First-principles data

interstitial H atom near the interface of Al2O3 with Al0.25Ga0.75N(0001), 4.6 Å into the amorphous Al2O3 from interface 2, the N face, (000-1), of Al0.25Ga0.75N against Al2O3, bonded to 1 O at charge +1, bonded to 1 Al at charge -1 by r²SCAN (remark: one site in one model; its depth differs with its charge; the same calculation in HSE06 missed its lab check) => (+1/-1) charge transition level above the VBM of Al0.25Ga0.75N 2.51 eV
vacant O site near the interface of SiO2 on both polar faces of Al0.25Ga0.75N, 2.7 Å into the amorphous SiO2 from interface 2, the N face, (000-1), of Al0.25Ga0.75N against SiO2, at a site bonded to 2 Si by r²SCAN (remark: one site in one model; a metastable level in HSE06; not converged with the cell's size; the same calculation in HSE06 missed its lab check) => (+1/0) charge transition level above the VBM of Al0.25Ga0.75N 2.01 eV
N dangling bond backed by two Al and one Ga, with the N replaced by Se, near the Si3N4/polar Al0.25Ga0.75N interfaces, 1.0 Å into the Al0.25Ga0.75N from interface 2, the N face, (000-1), of Al0.25Ga0.75N against Si3N4 by r²SCAN (remark: one site in one model; the carrier is trapped on other atoms nearby; its depth differs with its charge; the same calculation in HSE06 missed its lab check) => (+2/+1) charge transition level above the VBM of Al0.25Ga0.75N 0.28 eV